crystal; space group; system; theory; remark; result
SrCa2MgAu4; R-3m; (10-10) surface, 7.2 Å film; r2SCAN+D3(BJ)-ATM; -; work function 2.7 eV
KLiZnTe₂; I-4m2; (100) slab, 4.3 Å film; PBEsol; -; electron affinity (EA) 2.7 eV
Y6BSe3S2; C2/m; (010) surface, 5.9 Å film; HSE06; doubtful: it includes the strain energy of another functional's geometry; E_surf 1.0 J/m2
LuRhSn; P31m; neutral vacant lutetium site (Va(Lu)), 27-atom cell; r²SCAN; -; N(E) within ~0.4 eV of EF 0.536 states/eV per atom
Ga3Al3P5As; P2; neutral P-on-Al antisite (next to 1 As and 3 P), 24-atom cell, from the pure elements; r²SCAN; -; defect formation enthalpy ΔHf 3.4 eV
ScZrCoSi₂; C2/m; (001) slab, 8.2 Å film; PBEsol; -; E_surf 2.3 J/m2
Sc₂InAl₂N₅; Imm2; (010) slab, 8.8 Å film; PBEsol; -; theoretical bandgap 1.5 eV
Ca2MgNi4Sb3; P-4m2; neutral Sb vacancy (5-fold site), 30-atom cell; HSE06; -; N(E) within ~0.4 eV of EF 0.425 states/eV per atom
Rh₅Ni₄; I4/mmm; (101) slab, 9.9 Å film; r²SCAN; -; magnetic moment 0.9 μB/atom
B2 PdCu; Pm-3m; -; r2SCAN+SOC; -; N(E) within ~0.4 eV of EF 0.971 states/eV per atom
BaTl₂W₂O₈; R-3m; -; SG4; -; atomic volume 18 Å3/atom
RhPt₈; I4/mmm; -; optB86b-vdW; -; N(E) within ~0.4 eV of EF 1.590 states/eV per atom
Hf3Pd2In3; P-62m; (10-10) surface, 12.9 Å film; PBEsol; -; N(E) within ~0.2 eV of EF 0.765 states/eV per atom
Mg₂TaN₃; -; (100)-cut slab, about 10 Å thick ({11-20} on the underlying hexagonal axes), with Cd for the outermost Mg; LDA; -; electron affinity (EA) 3.8 eV
La₂Zn₄GaAl₃; C222; hafnium incorporated on the lanthanum sublattice (Hf(La)), 1 in 6; r²SCAN; -; "a-axis lattice constant 5.981 Å; unit-cell parameter b 6.018 Å; unit-cell edge length c 10.66 Å; average distance from the impurity site to the 16 nearest atoms 3.278 Å; relative variation of the volume per atom -3.218 %"
LaAg₃Zn₂; P6₃/mmc; (10-10) slab, 11.8 Å film; optPBE-vdW; -; theoretical bandgap 0.0 eV